First-principles data

polar orthorhombic (Pca21) HfO2 with La on 3.12% of the cation sites and F on 1.56% of the anion sites, stress-free, one quasi-random Hf31LaO63F cell, uniform polarization reversal through the tetragonal structure by DFT (LDA) (remark: not checked against measurements; the tetragonal structure is distorted) -> ferroelectric switching barrier 77.9 meV per formula unit, energy of the switched state relative to the initial state, with the dopant sites unchanged 9.1 meV per formula unit, ferroelectric polarization P_s along c, half of the total reversal 2P_s 54.9 μC cm⁻²
polar orthorhombic (Pca21) Hf0.5Zr0.5O2 with Lu on 6.25% of the cation sites and compensating vacancies on 1.56% of the O sites, stress-free, one quasi-random Hf15Zr15Lu2O63 cell, uniform polarization reversal with oxygen crossing the cation planes, through Pbcm by DFT (LDA) (remark: not checked against measurements) -> ferroelectric switching barrier 150.9 meV per formula unit, energy of the switched state relative to the initial state, with the dopant sites unchanged 2.7 meV per formula unit, ferroelectric polarization P_s along c, half of the total reversal 2P_s 66.3 μC cm⁻²
Al0.67Sc0.33N (wurtzite), Ga content 16.7% of cation sites, (0001) film, -3% biaxial strain, Al24Sc16Ga8N48 SQS cell, homogeneous polarization switching via the h-BN-like structure by DFT (LDA) (remark: not checked against measurements) -> ferroelectric switching barrier 461.3 meV per formula unit, energy of the switched state relative to the initial state, with the dopant sites unchanged 1.2 meV per formula unit
orthorhombic Pca2_1 HfO2 doped with Sn on 6.25% of the cation sites, with uncompensated vacancies on 1.56% of the O sites, zero stress, single Hf30Sn2O63 SQS, homogeneous polarization switching via the tetragonal phase by DFT (LDA) (remark: not checked against measurements; the tetragonal structure is distorted) -> ferroelectric switching barrier 69.6 meV per formula unit, energy of the switched state relative to the initial state, with the dopant sites unchanged 29.4 meV per formula unit, ferroelectric polarization P_s along c, half of the total reversal 2P_s 51.9 μC cm⁻²
GaN (wurtzite), Nd content 8.33% of cation sites, stress-free, one Ga44Nd4N48 SQS, most favourable unconstrained ferroelectric reversal path identified in a cell of 48 f.u. by r2SCAN+rVV10 (remark: not checked against measurements) -> ferroelectric switching barrier 94.4 meV per formula unit
AlN (wurtzite), Sc content 29.2% of cation sites, zero pressure, single Al34Sc14N48 SQS realization, uniform (no nucleation or domain walls) switching through the layered hexagonal structure by DFT-PBEsol (remark: not checked against measurements) -> ferroelectric switching barrier 70.9 meV per formula unit, energy of the switched state relative to the initial state, with the dopant sites unchanged 2.0 meV per formula unit
polar orthorhombic HfO2 (space group 29) with cation-site Sr at 3.12% and compensating O vacancies on 1.56% of the O sublattice, stress-free, single Hf31SrO63 special quasirandom structure, collective polarization reversal through the Pbcm intermediate with oxygen crossing the cation planes by HSE06 on r2SCAN+rVV10 geometries (remark: not checked against measurements) -> ferroelectric switching barrier 190.7 meV per formula unit
polar orthorhombic (Pca21) HfO2 with Y on 6.25% of the cation sites, Si on 3.12% of the cation sites and compensating vacancies on 1.56% of the O sites, stress-free, one quasi-random Hf29Y2SiO63 cell, uniform polarization reversal with oxygen crossing the cation planes, through Pbcm by DFT-r2SCAN (remark: not checked against measurements) -> ferroelectric switching barrier 164.1 meV per formula unit, energy of the switched state relative to the initial state, with the dopant sites unchanged 9.9 meV per formula unit, ferroelectric polarization P_s along c, half of the total reversal 2P_s 71.7 μC cm⁻²
polar orthorhombic Hf0.5Zr0.5O2 (space group 29) with cation-site Mg at 3.12% and compensating O vacancies on 1.56% of the O sublattice, stress-free, single Zr16Hf15MgO63 special quasirandom structure, collective polarization reversal through the Pbcm intermediate with oxygen crossing the cation planes by DFT (LDA) (remark: not checked against measurements) -> ferroelectric switching barrier 143.8 meV per formula unit, energy of the switched state relative to the initial state, with the dopant sites unchanged 0.4 meV per formula unit, ferroelectric polarization P_s along c, half of the total reversal 2P_s 66.0 μC cm⁻²
polar orthorhombic HfO2 (space group 29) with cation-site Ba at 3.12% and compensating O vacancies on 1.56% of the O sublattice, (001) epitaxial film, biaxial strain of -1%, alloy modelled by one Hf31BaO63 SQS, spatially uniform switching where the spacer layers turn polar and the polar layers turn into spacers by DFT-PBEsol (remark: not checked against measurements) -> ferroelectric switching barrier 86.8 meV per formula unit, energy of the switched state relative to the initial state, with the dopant sites unchanged 32.4 meV per formula unit, ferroelectric polarization P_s along c, half of the total reversal 2P_s 52.6 μC cm⁻²
oxygen-deficient ferroelectric o-phase HfO2 (Pca2_1), uncompensated, O-site vacancy fraction 1.56%, (001) film at -2% biaxial strain, Hf32O63 cell, uniform polarization reversal with oxygen crossing the cation planes, through Pbcm by DFT-r2SCAN (remark: not checked against measurements) -> ferroelectric switching barrier 150.8 meV per formula unit, energy of the switched state relative to the initial state, with the dopant sites unchanged 0.0 meV per formula unit, ferroelectric polarization P_s along c, half of the total reversal 2P_s 67.5 μC cm⁻²
GaN (wurtzite), Gd content 16.7% of cation sites, (0001) film, 0% biaxial strain, Ga40Gd8N48 SQS cell, homogeneous polarization switching via the h-BN-like structure by HSE06 on r2SCAN+rVV10 geometries (remark: not checked against measurements) -> ferroelectric switching barrier 458.5 meV per formula unit